Calculated properties

Calculations on CaMg2P2 in P-3m1 with hybrid DFT (HSE06) yield a computed E_g^dir of 3.209 eV.
Calculations on C2TaTi3 in Pm with r²SCAN+SOC yield a near-Fermi-level density of states (DOS, window half-width ≈ 0.2 eV) of 0.691 states/eV per atom.